Simulation summary

## monoclinic O₂Zr (P2₁/c), technetium dopant on a zirconium site, charge 0, spin 3/2, about C1 symmetry, nucleus: O with 1 Tc at 1.94 Å and 2 Zr at 2.07 to 2.18 Å, 1.94 Å from the atom with the most spin
PBEsol on HSE06 geometries results
¹⁷O isotropic hyperfine coupling constant: -0.44 MHz
¹⁷O anisotropic HFCC A_aniso (A∥ = A_iso + 2A_aniso): 3.53 MHz
nuclear quadrupole coupling constant of ¹⁷O: -2.67 MHz
Voronoi spin population of the atom: 0.138 electrons

## baddeleyite-type HfO₂, scandium–zirconium defect pair (Sc_Hf–Zr_Hf), charge +1, spin 1, about C1 symmetry, nucleus: O with 2 Hf at 2.16 to 2.26 Å and 1 Sc at 2.19 Å, 2.73 Å from the atom with the most spin
HSE06 results
¹⁷O isotropic hyperfine coupling constant: -25.9 MHz
¹⁷O anisotropic HFCC A_aniso (A∥ = A_iso + 2A_aniso): -57.7 MHz
nuclear quadrupole coupling constant of ¹⁷O: -13.5 MHz
ηQ: 0.11
Voronoi spin population of the atom: 0.809 electrons
s contribution to the site's PAW-sphere spin magnetisation: 0.012 electrons

## corundum (Al₂O₃), tantalum dopant on an aluminum site, charge +1, spin 1/2, about C1 symmetry, nucleus: O with 3 Al at 1.84 to 2.01 Å and 1 Ta at 1.99 Å, 1.99 Å from the atom with the most spin
HSE06 results
¹⁷O isotropic hyperfine coupling constant: -0.43 MHz
¹⁷O anisotropic HFCC A_aniso (A∥ = A_iso + 2A_aniso): -7.89 MHz
nuclear quadrupole coupling constant of ¹⁷O: 1.74 MHz
ηQ: 0.39
Voronoi spin population of the atom: 0.069 electrons
net p-electron spin within the atom's projector augmented-wave sphere: 0.020 electrons

## HfO₄Zr (Pc), gallium–vacancy defect pair (Ga_Hf–V_O), polar orthorhombic phase, Hf and Zr in alternate (001) planes, charge -2, spin 1/2, on the O site with 2 Hf and 1 Zr at a mean 2.11 Å, about C1 symmetry, nucleus: O with 1 Hf at 2.02 Å, 1 Ga at 2.04 Å and 1 Zr at 2.15 Å, 4.19 Å from the atom with the most spin
HSE06 results
¹⁷O isotropic hyperfine coupling constant: -17.0 MHz
¹⁷O anisotropic HFCC A_aniso (A∥ = A_iso + 2A_aniso): -1.89 MHz
nuclear quadrupole coupling constant of ¹⁷O: -2.32 MHz
ηQ: 0.86
Voronoi spin population of the atom: 0.017 electrons
s contribution to the site's PAW-sphere spin magnetisation: 0.002 electrons

## monoclinic Ga₂O₃, hafnium–lithium defect pair (Hf_Ga–Li_Ga), charge +1, spin 1, on the Ga site with 4 O at a mean 1.84 Å and the Ga site with 6 O at a mean 2.00 Å, about C1 symmetry, nucleus: O with 1 Li at 1.94 Å and 2 Ga at 2.01 to 2.02 Å, with the most spin
HSE06 results
¹⁷O isotropic hyperfine coupling constant: -24.2 MHz
¹⁷O anisotropic HFCC A_aniso (A∥ = A_iso + 2A_aniso): -67.1 MHz
nuclear quadrupole coupling constant of ¹⁷O: -14.8 MHz
ηQ: 0.21
Voronoi spin population of the atom: 0.924 electrons
s contribution to the site's PAW-sphere spin magnetisation: 0.013 electrons

## alpha-quartz O₂Si (P3₂21), carbon–zirconium defect pair (C_Si–Zr_Si), charge +1, spin 1/2, about C1 symmetry, nucleus: O with 1 C at 1.30 Å and 1 Si at 1.69 Å, 2.74 Å from the atom with the most spin
HSE06 results
¹⁷O isotropic hyperfine coupling constant: -9.24 MHz
¹⁷O anisotropic HFCC A_aniso (A∥ = A_iso + 2A_aniso): -2.29 MHz
nuclear quadrupole coupling constant of ¹⁷O: -8.88 MHz
ηQ: 0.80
Voronoi spin population of the atom: 0.013 electrons
s contribution to the site's PAW-sphere spin magnetisation: 0.001 electrons

## A-type La₂O₃, yttrium dopant on a lanthanum site, charge -1, spin 1/2, about Cs symmetry, nucleus: O with 1 Y at 2.28 Å and 3 La at 2.30 to 2.35 Å, 4.57 Å from the atom with the most spin
HSE06 results
remark: the defect's images may have set the spin's place
¹⁷O isotropic hyperfine coupling constant: -2.17 MHz
¹⁷O anisotropic HFCC A_aniso (A∥ = A_iso + 2A_aniso): -3.48 MHz
nuclear quadrupole coupling constant of ¹⁷O: 0.88 MHz
ηQ: 0.86
Voronoi spin population of the atom: 0.063 electrons
net p-electron spin within the atom's projector augmented-wave sphere: 0.013 electrons